{"formula": "tetragonal Ni5PbSi", "sg": "P4/mmm, no. 123", "xc": "SevenNet-l3i5 (machine-learned potential)", "frequency of the lowest Γ-point optical mode (negative values denote imaginary frequencies) [cm^-1]": 94.49}
{"formula": "TaZnIn2", "sg": "P4/mmm", "xc": "MACE-MPA-0 (machine-learned potential)", "frequency of the lowest Γ-point optical mode (negative values denote imaginary frequencies) [cm^-1]": 95.84}
{"formula": "rhombohedral TiBi2ScO6", "sg": "R3, no. 146", "xc": "MACE-MPA-0 (machine-learned potential)", "remark": "doubtful: it relaxed to a cell whose proportions differ from the given one's by over 8%", "frequency of the lowest Γ-point optical mode (negative values denote imaginary frequencies) [cm^-1]": 55.61}
{"formula": "rhombohedral Zr2Mo2C3N", "sg": "R-3m, no. 166", "xc": "SevenNet-l3i5 (machine-learned potential)", "frequency of the lowest Γ-point optical mode (negative values denote imaginary frequencies) [cm^-1]": -360.3}
{"formula": "trigonal CdHg3Zn4S8", "sg": "P3m1, no. 156", "xc": "Stillinger-Weber (force field)", "frequency of the lowest Γ-point optical mode (negative values denote imaginary frequencies) [cm^-1]": 24.00}
{"formula": "hexagonal Fe3GaGe2", "sg": "P6/mmm, no. 191", "xc": "PET-OMat-S (machine-learned potential)", "frequency of the lowest Γ-point optical mode (negative values denote imaginary frequencies) [cm^-1]": 82.81}
{"formula": "CoAlSn", "sg": "Pnma", "xc": "PET-OMat-S (machine-learned potential)", "frequency of the lowest Γ-point optical mode (negative values denote imaginary frequencies) [cm^-1]": 64.55}
{"formula": "rhombohedral CaSn2", "sg": "R-3m, no. 166", "xc": "PET-MAD-S 1.6 (machine-learned potential)", "frequency of the lowest Γ-point optical mode (negative values denote imaginary frequencies) [cm^-1]": 129.3}